First-principles data

compound  space group  case  theory  result  observed
ZrSnO4  Pca21  -  DFT-r2SCAN  shear modulus 79.2 GPa; Young's modulus 207 GPa  -
NbK3O2Br4  Amm2  -  r²SCAN+rVV10  net magnetic moment 0.00 μB/atom  -
Sr(HF)2(HF2)F  Cmce  -  DFT-HSE06  calculated band gap 9.60 eV  -
ScCO3(OH)  P-1  element: O  r²SCAN, with a core hole  mean O 1s binding energy with a core hole 531.31 eV; range of the O 1s binding energies over the sites 5.94 eV  -
cesium bisulfide (CsHS)  I4/m  -  r²SCAN+rVV10  density 3.65 g/cm³; energy above competing phases -198 meV/atom; cohesive energy 3.04 eV/atom  -
BeLi2B  R3m  -  DFT-r2SCAN  net magnetic moment 0.00 μB/atom  -
stannite CZGeS  I-42m  -  DFT-HSE06  calculated band gap 1.71 eV  band gap 2.25 eV (stannite, 300 K, direct)
ThPbI6  P-31c  -  r²SCAN+rVV10  density 5.62 g/cm³; energy above competing phases 39 meV/atom; cohesive energy 3.39 eV/atom  -
iodine dioxide fluoride (IO2F)  Cc  -  DFT-r2SCAN  density 4.33 g/cm³; energy above competing phases 27 meV/atom; cohesive energy 2.61 eV/atom  -
AlSc3Br3  Pm-3m  -  DFT-r2SCAN  resistivity at 300 K of a square wire 8 nm wide in r2SCAN 74.8 μΩ cm  -
PdYGe2  Immm  -  r²SCAN, from the Fermi surface  mean plasma frequency 3.62 eV  -
TaTiInN4  Ima2  -  DFT-r2SCAN  volume 12.3 Å³/atom  -
RbSbBF7  R3  -  DFT-r2SCAN  net magnetic moment 0.00 μB/atom  -
B4P4N4Se3  P3  -  DFT-HSE06  calculated band gap 3.15 eV  -
CdHTeF  P6cc  -  DFT-HSE06  calculated least direct gap 1.64 eV; calculated band gap with spin-orbit coupling 1.38 eV  -
FeLi4Sb2  Pma2  -  DFT-r2SCAN  hole mass in the heaviest direction 0.85 mₑ; holes' distance to the next band at their edge 0.45 eV; electrons' least distance to the next band, among the states near their edge 0.00 eV; holes' least distance to the next band, among the states near their edge 0.21 eV; distance from the electrons' edge to the other spin's 0.00 eV; distance from the holes' edge to the other spin's 0.00 eV  -
barium tetraborate (BaB4O7)  R-3  -  r²SCAN+rVV10  density 3.51 g/cm³; energy above competing phases 142 meV/atom; cohesive energy 6.67 eV/atom  BaB4O7 (monoclinic, P21/c): density 3.57 g/cm³ (single crystal)
lithium metagallate (LiGaO2)  P-4m2  -  r²SCAN+rVV10  formation energy -2.22 eV/atom  -
Ruddlesden–Popper TiLaNaO4  -  -  DFT-r2SCAN  volume 13.2 Å³/atom  -
NiLaGe2Si  I4mm  -  phonons alone in r²SCAN, at 300 K  mean free path of electrons at 300 K in r2SCAN 14.6 nm  -
tantalum oxide triiodide (TaOI3)  C2/m  -  r²SCAN+rVV10  density 6.18 g/cm³; energy above competing phases 7 meV/atom; cohesive energy 4.37 eV/atom  -
Nb3Ba4LiO12  R3m  -  DFT-r2SCAN  net magnetic moment 0.00 μB/atom  -
PtRb2  P63/mmc  -  DFT-HSE06  calculated least direct gap 2.34 eV  -
NiCaGe  Pnma  -  DFT-r2SCAN  mean absorption of a small sphere in water from 700 to 1350 nm 8.6 μm² per μm³; mean absorption of a small sphere in water from 400 to 700 nm 21.7 μm² per μm³  -
ZnBa2Si  P63/mmc  -  DFT-r2SCAN  largest atomic moment 0.03 μB; magnetisation 0.01 T; size of the spin polarisation at Fermi level 10 %  -
HgSrSiS4  Ama2  -  r²SCAN+rVV10  formation energy -1.17 eV/atom  -
MgBa2Si  P4/nmm  -  DFT-r2SCAN  volume 37.0 Å³/atom  -
Cs2TlAsI6  R-3  -  r²SCAN with spin-orbit coupling  spin splitting at the valence edge in r2SCAN 0.000 meV; Rashba coefficient of the valence edge in r2SCAN 0.00 eV Å; split-off energy of the conduction edge in r2SCAN 0.579 eV; spin splitting at the conduction edge in r2SCAN 0.000 meV; Rashba coefficient of the conduction edge in r2SCAN 0.00 eV Å  -
Ag3SBr4Cl  Cm  no spin  r²SCAN+rVV10  formation energy -0.28 eV/atom  -
Ta2BSe2  R-3m  -  r²SCAN+D4, from the Fermi surface  mean plasma frequency 3.96 eV  -
NbHfCN  P4/mmm  -  DFT-r2SCAN  calculated band gap 0.00 eV  -
2H-tungsten(IV) selenide  -  -  r²SCAN+D4  mean electron effective mass 0.53 m_e  -